a hydrogen-like model (on r2SCAN's band mass) predicts that interstitial K in zinc-blende CdS (space group F-43m) (remark: a hydrogen-like estimate) has a donor ionization energy ΔED from the conduction band edge of 0.03 eV and a depth of the deepest CTL from the closest band edge of 0.03 eV.

a hydrogen-like model (on r2SCAN's band mass) gives interstitial Na in SrNb8O14 (space group #55) (remark: a hydrogen-like estimate) a donor ionization energy ΔED from the conduction band edge of 0.03 eV and a depth of the deepest CTL from the closest band edge of 0.03 eV.